Crystal  Space group  Functional  3p orbital population per Al atom (occupied states)  3p orbital population per S atom (occupied states)  Mean energy of the filled sulfur 3p states measured from the valence band edge [eV]
In2GaAlS4  I-4  r2SCAN+rVV10  1.6  4.7  -3.37